Relaxed structures from a DFT study of C on Ga's site at the Ga core of the Frank partial of vacancy type in GaAs (F-43m)

They can include metastable forms and reference structures, such as a clean host or a free molecule. Learned potentials proposed many of the starting structures, and made any amorphous part.

The defect in the dipole's cell (As308CGa307, charge +1), relaxed in r2SCAN:
616
Lattice="21.3215 -21.2769 -1.8854 20.0624 21.2769 1.9412 0 0 16.0337" pbc="T T T"
Ga 26.285 -11.042 0.029
As 26.288 -8.586 0.031
Ga 28.532 -7.608 0.008
As 21.686 -5.334 0.048
As 28.512 -5.207 0.006
Ga 23.983 -4.557 0.026
As 7.917 -4.186 0.04
Ga 10.28 -3.63 -0.026
Ga 3.358 -2.967 0.04
As 24.01 -2.127 -0.017
Ga 26.27 -1.289 -0.035
As 19.111 -18.357 0.105
Ga 21.496 -17.591 0.104
As 21.584 -15.128 0.081
Ga 23.94 -14.346 0.065
Ga 16.927 -14.144 0.091
As 23.968 -11.883 0.054
As 16.987 -11.673 0.081
Ga 19.336 -10.977 0.072
Ga 12.431 -10.429 0.088
As 19.365 -8.525 0.067
As 12.442 -7.97 0.098
Ga 21.689 -7.777 0.052
Ga 14.812 -7.41 0.067
As 33.025 -7.368 0.099
Ga 7.868 -6.657 0.053
Ga 35.265 -6.249 0.072
As 14.839 -4.976 0.066
Ga 17.186 -4.342 0.069
Ga 30.548 -3.839 0.07
As 35.268 -3.734 0.09
Ga 37.634 -2.861 0.081
As 17.224 -1.921 0.089
Ga 29.432 -1.696 0.054
Ga 19.534 -1.181 0.063
Ga 12.706 -0.605 0.097
As 3.502 -0.481 0.052
As 37.707 -0.367 0.072
Ga 14.951 2.113 0.217
As 12.597 1.729 0.869
Ga 9.469 7.585 1.797
As 27.628 -1.966 1.855
As 7.361 6.189 1.945
As 14.093 7.661 1.924
As 9.53 10.05 1.888
Ga 11.664 11.394 1.947
Ga 27.459 -14.283 2.04
As 27.476 -11.775 2.044
Ga 29.682 -10.595 2.024
As 29.766 -8.121 2.036
Ga 25.143 -7.773 2.035
As 25.135 -5.328 2.026
Ga 27.379 -4.375 1.979
As 4.51 -3.848 2.042
Ga 6.897 -3.178 2.042
Ga 22.972 -1.259 2.022
As 7.177 -0.662 2.03
Ga 4.817 0.31 2.029
As 22.98 1.17 2.029
Ga 25.288 1.95 1.995
As 4.971 2.814 2.018
Ga 7.376 3.607 2.024
As 25.3 4.355 2.011
As 18.536 4.516 2.046
Ga 27.66 4.872 2.039
Ga 20.826 5.294 2.025
As 34.627 6.454 2.03
As 27.73 7.317 2.018
As 20.847 7.732 1.997
Ga 30.106 7.837 2.012
Ga 23.163 8.467 2.001
Ga 16.341 8.584 1.967
As 30.122 10.297 2.007
As 23.191 10.91 1.989
As 16.31 11.024 1.957
Ga 25.533 11.583 1.996
Ga 18.617 11.859 1.971
As 25.566 14.033 1.987
As 18.642 14.314 1.966
Ga 20.982 15.094 1.976
As 21.051 17.554 1.971
As 22.685 -18.415 2.113
Ga 17.944 -17.509 2.108
As 25.121 -15.149 2.073
As 18.063 -15.03 2.094
Ga 20.424 -14.291 2.086
As 20.477 -11.828 2.075
As 13.544 -11.362 2.082
Ga 22.813 -11.055 2.06
Ga 15.897 -10.739 2.083
As 22.836 -8.599 2.055
As 15.917 -8.286 2.082
As 8.96 -7.586 2.065
Ga 18.266 -7.639 2.072
Ga 11.31 -6.98 2.074
Ga 31.834 -6.628 2.113
As 18.285 -5.201 2.074
As 11.324 -4.494 2.077
Ga 20.6 -4.466 2.056
Ga 13.734 -4.126 2.073
Ga 34.024 -2.929 2.084
As 20.668 -2.029 2.051
As 13.703 -1.73 2.082
Ga 16.08 -1.082 2.089
As 34.072 -0.342 2.084
Ga 38.955 0.441 2.069
As 16.252 1.312 2.096
Ga 18.52 2.085 2.062
As 32.108 3.311 2.089
Ga 34.496 3.95 2.058
Ga 13.99 5.265 2.126
As 31.752 -4.052 2.204
Ga 31.775 0.743 2.157
As 11.566 4.751 2.539
As 12.741 1.494 3.388
As 10.849 6.89 3.667
Ga 26.4 -1.218 3.854
Ga 12.897 8.285 3.904
As 12.896 10.72 3.925
Ga 26.287 -11.008 4.045
As 26.313 -8.534 4.043
Ga 28.545 -7.486 4.021
As 33.081 -7.457 4.029
As 28.572 -5.056 3.994
Ga 24.009 -4.532 4.026
Ga 3.359 -2.97 4.038
As 24.129 -2.102 4
As 3.508 -0.485 4.009
Ga 1.169 0.388 4.007
As 26.373 1.151 4.011
Ga 21.863 2.005 4.042
Ga 15.035 2.114 4.03
Ga 3.752 3.648 4.004
As 28.76 4.007 4.047
As 21.915 4.439 4.036
Ga 31.127 4.466 4.034
Ga 24.225 5.171 4.04
Ga 17.431 5.344 4.047
As 31.205 6.919 4.023
Ga 33.575 7.451 4.03
As 24.275 7.604 4.004
As 17.439 7.776 3.991
Ga 26.619 8.248 3.995
Ga 19.737 8.579 4.002
As 26.646 10.685 3.995
As 19.751 11.027 3.983
Ga 29.02 11.228 4.01
Ga 15.138 11.776 3.96
Ga 22.079 11.786 3.991
As 22.124 14.242 3.983
As 15.152 14.25 3.955
Ga 24.478 14.954 3.992
Ga 17.472 15.122 3.967
As 17.511 17.589 3.964
Ga 19.878 18.39 3.97
As 19.975 20.867 3.961
As 19.116 -18.354 4.117
Ga 21.501 -17.589 4.118
As 21.588 -15.123 4.094
Ga 23.944 -14.336 4.08
Ga 16.953 -14.116 4.095
As 23.974 -11.866 4.067
As 17.006 -11.651 4.085
Ga 19.351 -10.958 4.079
Ga 12.438 -10.413 4.071
As 19.382 -8.508 4.074
As 12.448 -7.956 4.054
Ga 21.705 -7.759 4.059
Ga 14.814 -7.385 4.092
Ga 7.86 -6.652 4.069
Ga 35.284 -6.259 4.072
As 21.712 -5.314 4.055
As 14.837 -4.946 4.1
Ga 17.189 -4.333 4.081
As 7.902 -4.178 4.072
As 35.289 -3.74 4.063
Ga 37.645 -2.864 4.078
As 17.252 -1.914 4.073
Ga 19.572 -1.177 4.061
Ga 12.704 -0.792 4.139
As 37.72 -0.369 4.072
Ga 35.368 0.486 4.079
As 19.562 1.254 4.09
As 8.553 2.609 4.051
As 35.628 3.017 4.054
As 15.165 4.509 4.089
Ga 10.269 -3.655 4.184
Ga 8.248 0.104 4.154
Ga 30.457 -3.454 4.315
As 30.396 0.088 4.282
Ga 11.025 3.091 4.252
As 10.351 -1.235 4.821
Ga 28.603 1.698 4.818
C 29.812 -1.68 5.166
As 27.784 -1.927 5.754
Ga 9.554 7.34 5.791
As 9.594 9.895 5.837
As 7.349 6.151 5.905
As 13.991 7.537 5.943
Ga 11.683 11.323 5.915
As 27.49 -11.791 6.037
Ga 29.707 -10.638 5.956
As 29.769 -8.152 6.005
Ga 25.154 -7.748 6.042
Ga 31.916 -6.811 6.035
As 25.151 -5.293 6.036
Ga 27.409 -4.37 5.98
Ga 23.036 -1.276 6.041
Ga 4.669 0.331 6.039
Ga 31.949 0.951 6.044
As 22.945 1.15 6.045
Ga 25.226 1.882 6.029
As 4.955 2.816 6.007
As 32.176 3.448 6.018
Ga 7.376 3.599 6.024
Ga 34.553 4.016 6.046
As 25.35 4.314 6.024
Ga 27.691 4.999 6.013
Ga 20.809 5.283 6.041
As 34.66 6.502 6.04
As 27.718 7.407 6.01
As 20.858 7.725 6.002
Ga 30.11 7.856 6.028
Ga 16.252 8.518 5.985
Ga 23.173 8.466 6.006
As 30.132 10.312 6.018
As 23.192 10.908 5.996
As 16.285 10.979 5.971
Ga 25.537 11.565 6.004
Ga 18.596 11.839 5.983
As 25.565 14.02 5.999
As 18.631 14.3 5.975
Ga 20.974 15.087 5.983
As 21.049 17.549 5.974
As 22.697 -18.412 6.126
Ga 17.942 -17.501 6.116
As 25.14 -15.148 6.081
As 18.067 -15.02 6.102
Ga 20.426 -14.283 6.095
Ga 27.494 -14.304 6.05
As 20.484 -11.818 6.084
As 13.541 -11.329 6.089
Ga 22.817 -11.041 6.07
Ga 15.903 -10.741 6.088
As 22.848 -8.581 6.063
As 15.927 -8.295 6.084
As 8.974 -7.593 6.071
Ga 18.272 -7.634 6.08
Ga 11.359 -7.108 6.086
As 18.295 -5.199 6.08
As 11.41 -4.679 6.091
Ga 20.611 -4.463 6.063
As 31.941 -4.336 6.075
Ga 13.745 -4.019 6.106
As 4.473 -3.863 6.052
Ga 6.838 -3.179 6.073
Ga 34.088 -2.98 6.081
As 20.704 -2.032 6.064
As 13.855 -1.575 6.145
Ga 16.204 -1.036 6.088
As 6.926 -0.647 6.091
As 34.12 -0.345 6.076
Ga 38.972 0.441 6.075
As 16.053 1.368 6.136
Ga 18.388 2.103 6.077
As 18.506 4.529 6.071
Ga 13.892 5.085 6.076
As 12.103 3.442 6.386
Ga 30.2 -1.674 7.156
As 10.38 -1.2 7.349
Ga 28.635 1.801 7.287
As 10.704 6.874 7.846
Ga 12.825 8.219 7.94
As 12.867 10.686 7.938
Ga 26.293 -11.022 8.044
As 26.302 -8.558 8.044
Ga 28.537 -7.541 8.018
As 28.506 -5.115 8.025
Ga 24.032 -4.512 8.047
Ga 10.278 -3.631 7.992
As 24.271 -2.087 8.012
Ga 26.63 -1.222 7.992
Ga 8.334 0.2 7.97
Ga 1.168 0.39 8.047
As 30.599 0.513 8.049
As 26.419 1.147 8.026
As 19.568 1.249 8.049
Ga 21.867 2.003 8.048
Ga 3.772 3.649 8.013
As 28.76 4.098 8.016
As 21.925 4.437 8.037
Ga 31.146 4.462 8.032
Ga 24.234 5.168 8.01
As 31.22 6.921 8.032
Ga 33.58 7.481 8.039
As 24.274 7.6 8.014
As 17.446 7.777 7.986
Ga 26.619 8.237 8.031
Ga 19.743 8.577 7.995
As 26.644 10.675 8.017
As 19.751 11.023 7.989
Ga 29.014 11.227 8.021
Ga 15.113 11.76 7.966
Ga 22.077 11.781 7.997
As 15.146 14.242 7.966
As 22.114 14.235 7.99
Ga 24.464 14.943 7.997
Ga 17.468 15.121 7.977
As 17.512 17.591 7.972
Ga 19.885 18.393 7.978
As 20.005 20.87 7.968
As 19.112 -18.351 8.123
Ga 21.498 -17.586 8.122
As 21.589 -15.122 8.098
Ga 23.945 -14.337 8.082
Ga 16.952 -14.114 8.105
As 23.976 -11.871 8.069
As 17.007 -11.647 8.096
Ga 19.353 -10.954 8.088
Ga 12.434 -10.421 8.105
As 19.389 -8.502 8.082
As 12.447 -7.965 8.115
Ga 21.713 -7.75 8.068
Ga 14.816 -7.401 8.082
As 33.073 -7.444 8.07
Ga 7.867 -6.658 8.071
Ga 35.284 -6.262 8.085
As 21.731 -5.301 8.063
As 14.848 -4.969 8.082
Ga 17.194 -4.333 8.084
As 7.916 -4.187 8.058
Ga 30.589 -3.846 8.082
As 35.3 -3.74 8.095
Ga 3.358 -2.967 8.057
Ga 37.654 -2.859 8.093
As 17.253 -1.915 8.102
Ga 19.574 -1.182 8.068
Ga 12.698 -0.601 8.113
As 3.503 -0.481 8.068
As 37.725 -0.364 8.082
Ga 35.375 0.499 8.069
As 8.586 2.82 8.051
As 35.625 3.032 8.055
As 15.106 4.525 8.12
Ga 17.385 5.348 8.079
Ga 14.947 2.12 8.233
Ga 10.724 4.363 8.164
As 12.594 1.733 8.885
Ga 9.469 7.584 9.803
As 14.088 7.668 9.945
As 9.531 10.047 9.89
Ga 11.687 11.344 9.945
Ga 29.681 -10.603 10.026
As 29.75 -8.133 10.042
As 20.723 -2.025 10.049
Ga 23.051 -1.264 10.003
As 7.175 -0.662 10.047
Ga 4.816 0.31 10.046
As 22.996 1.164 10.049
As 4.971 2.814 10.035
Ga 7.375 3.606 10.039
As 25.312 4.335 10.032
Ga 27.66 4.894 10.037
Ga 20.825 5.294 10.037
As 7.361 6.19 9.958
As 34.658 6.502 10.043
As 27.732 7.332 10.027
As 20.846 7.733 10.011
Ga 30.11 7.841 10.038
Ga 23.163 8.465 10.012
Ga 16.338 8.585 9.985
As 30.127 10.3 10.027
As 23.19 10.909 10.004
As 16.308 11.025 9.976
Ga 25.533 11.581 10.01
Ga 18.615 11.86 9.989
As 25.566 14.031 10.003
As 18.641 14.315 9.984
Ga 20.981 15.095 9.993
As 21.051 17.555 9.988
As 22.683 -18.415 10.131
Ga 17.941 -17.505 10.127
As 25.121 -15.15 10.09
As 18.065 -15.026 10.11
Ga 20.425 -14.29 10.103
Ga 27.46 -14.286 10.053
As 20.479 -11.826 10.091
As 27.474 -11.78 10.057
As 13.547 -11.358 10.098
Ga 22.814 -11.055 10.076
Ga 15.901 -10.734 10.099
As 22.838 -8.598 10.071
As 15.923 -8.281 10.096
Ga 25.145 -7.774 10.054
As 8.961 -7.589 10.083
Ga 18.273 -7.633 10.086
Ga 11.311 -6.981 10.089
Ga 31.881 -6.766 10.073
As 25.138 -5.328 10.054
As 18.298 -5.195 10.086
As 11.324 -4.495 10.093
Ga 20.615 -4.46 10.065
Ga 27.386 -4.385 10.064
As 31.878 -4.239 10.098
Ga 13.733 -4.125 10.087
As 4.508 -3.849 10.059
Ga 6.896 -3.178 10.059
Ga 34.07 -2.938 10.088
As 27.672 -1.976 10.124
As 13.702 -1.728 10.091
Ga 16.078 -1.078 10.088
As 34.1 -0.322 10.078
Ga 38.961 0.446 10.084
Ga 31.914 0.955 10.07
As 16.248 1.315 10.109
Ga 25.308 1.923 10.05
Ga 18.517 2.088 10.07
As 32.166 3.447 10.055
Ga 34.547 4.014 10.057
As 18.534 4.518 10.059
Ga 13.987 5.272 10.145
As 11.563 4.753 10.557
As 12.737 1.496 11.403
As 10.845 6.895 11.682
Ga 29.48 -1.699 11.924
Ga 12.895 8.287 11.932
Ga 28.509 -7.584 12.049
Ga 26.301 -1.282 12.022
Ga 19.559 -1.176 12.037
As 3.507 -0.485 12.027
Ga 1.167 0.388 12.026
Ga 21.855 2.005 12.05
Ga 15.032 2.116 12.044
Ga 3.751 3.647 12.021
As 21.914 4.44 12.045
Ga 24.224 5.175 12.046
As 31.213 6.905 12.048
As 24.275 7.606 12.016
As 17.436 7.777 12.009
Ga 26.619 8.249 12.009
Ga 19.736 8.579 12.017
As 12.892 10.722 11.956
As 26.647 10.686 12.012
As 19.749 11.027 12.001
Ga 29.022 11.224 12.03
Ga 15.136 11.773 11.981
Ga 22.077 11.786 12.006
As 15.153 14.248 11.978
As 22.122 14.242 12
Ga 24.477 14.952 12.009
Ga 17.473 15.123 11.988
As 17.514 17.591 11.985
Ga 19.881 18.39 11.989
As 19.978 20.868 11.978
As 19.106 -18.357 12.137
Ga 21.494 -17.595 12.137
As 21.581 -15.131 12.112
Ga 23.936 -14.35 12.098
Ga 16.941 -14.13 12.111
As 23.96 -11.886 12.084
As 16.997 -11.663 12.101
Ga 19.344 -10.97 12.095
Ga 26.273 -11.043 12.065
Ga 12.438 -10.42 12.089
As 26.278 -8.585 12.063
As 19.373 -8.519 12.09
As 12.445 -7.961 12.071
Ga 21.696 -7.774 12.077
Ga 14.813 -7.39 12.106
As 33.07 -7.444 12.078
Ga 7.861 -6.652 12.084
Ga 35.282 -6.26 12.092
As 21.697 -5.331 12.074
As 28.495 -5.191 12.058
As 14.835 -4.951 12.113
Ga 23.996 -4.558 12.059
Ga 17.188 -4.337 12.09
As 7.901 -4.178 12.088
Ga 30.553 -3.869 12.11
As 35.289 -3.739 12.091
Ga 3.358 -2.971 12.057
Ga 37.648 -2.859 12.099
As 24.04 -2.128 12.068
As 17.242 -1.916 12.068
As 37.722 -0.365 12.089
As 30.559 0.454 12.068
Ga 35.376 0.502 12.077
As 26.391 1.11 12.064
As 19.554 1.255 12.097
As 8.554 2.61 12.068
As 35.622 3.032 12.068
As 28.739 4.07 12.063
Ga 31.127 4.442 12.072
As 15.162 4.513 12.108
Ga 17.429 5.344 12.062
Ga 33.578 7.455 12.05
Ga 10.269 -3.656 12.199
Ga 12.705 -0.792 12.151
Ga 8.248 0.104 12.171
Ga 11.025 3.095 12.271
As 10.352 -1.235 12.835
Ga 28.616 1.77 12.819
Ga 9.553 7.339 13.805
As 9.593 9.893 13.848
As 7.348 6.149 13.921
Ga 29.714 -10.665 13.979
As 29.769 -8.19 14.026
As 27.717 -1.953 14.019
Ga 22.894 -1.266 14.039
Ga 25.211 1.898 14.038
As 4.954 2.815 14.024
Ga 7.375 3.597 14.039
As 25.334 4.328 14.037
Ga 27.673 5.019 14.041
As 27.716 7.422 14.036
As 13.987 7.542 13.972
As 20.858 7.724 14.016
Ga 16.25 8.518 14.005
Ga 23.172 8.469 14.018
As 30.133 10.299 14.039
As 23.191 10.91 14.011
As 16.281 10.979 13.993
Ga 11.678 11.328 13.954
Ga 25.538 11.564 14.022
Ga 18.593 11.838 14.002
As 25.565 14.019 14.016
As 18.629 14.299 13.997
Ga 20.972 15.086 14.001
As 21.047 17.549 13.995
As 22.695 -18.416 14.142
Ga 17.929 -17.51 14.138
As 25.138 -15.155 14.098
As 18.054 -15.031 14.12
Ga 20.416 -14.294 14.113
Ga 27.493 -14.313 14.069
As 20.472 -11.831 14.101
As 27.489 -11.806 14.056
As 13.528 -11.353 14.107
Ga 22.807 -11.058 14.088
Ga 15.891 -10.761 14.106
As 22.832 -8.6 14.083
As 15.913 -8.312 14.101
Ga 25.14 -7.772 14.066
Ga 18.26 -7.651 14.096
As 8.973 -7.593 14.086
Ga 11.36 -7.11 14.102
Ga 31.876 -6.774 14.078
As 25.139 -5.323 14.065
As 18.274 -5.215 14.095
As 11.409 -4.681 14.106
Ga 20.589 -4.479 14.076
Ga 27.394 -4.377 14.053
As 31.885 -4.239 14.109
Ga 13.745 -4.024 14.119
As 4.474 -3.863 14.069
Ga 6.839 -3.178 14.09
Ga 34.087 -2.951 14.099
As 20.601 -2.044 14.069
Ga 16.204 -1.04 14.095
As 6.927 -0.646 14.108
As 34.137 -0.352 14.089
Ga 4.669 0.331 14.056
Ga 38.962 0.44 14.097
Ga 31.935 0.83 14.088
As 22.926 1.16 14.054
As 16.049 1.364 14.148
Ga 18.383 2.1 14.09
As 32.151 3.371 14.07
Ga 34.522 3.991 14.072
As 18.507 4.527 14.084
Ga 13.893 5.09 14.097
Ga 20.81 5.282 14.053
As 34.646 6.482 14.058
Ga 30.116 7.835 14.054
As 13.855 -1.578 14.156
As 12.104 3.445 14.406
Ga 28.592 1.772 15.298
As 10.385 -1.2 15.365
As 10.698 6.883 15.867
Ga 8.337 0.201 15.987
As 26.365 1.108 16.021
Ga 3.771 3.645 16.03
As 28.722 4.073 16.035
Ga 24.225 5.184 16.023
As 24.27 7.613 16.03
As 17.449 7.773 16.003
Ga 12.817 8.232 15.968
Ga 19.745 8.574 16.012
As 12.854 10.704 15.981
As 26.644 10.677 16.038
As 19.753 11.021 16.005
Ga 29.015 11.226 16.035
Ga 15.107 11.764 15.987
Ga 22.078 11.78 16.014
As 15.136 14.246 15.991
As 22.115 14.234 16.007
Ga 24.465 14.943 16.014
Ga 17.462 15.122 15.997
As 17.504 17.592 15.996
Ga 19.88 18.392 15.998
As 19.998 20.87 15.988
Ga 1.166 0.388 16.064
As 30.518 0.448 16.083
Ga 35.351 0.497 16.107
As 19.557 1.25 16.065
Ga 21.855 2.008 16.062
As 8.586 2.822 16.068
As 35.607 3.02 16.081
As 21.92 4.442 16.054
Ga 31.119 4.384 16.086
As 15.111 4.519 16.136
Ga 17.389 5.343 16.096
As 31.207 6.867 16.061
Ga 33.564 7.45 16.059
Ga 26.618 8.237 16.06
Ga 10.723 4.371 16.18
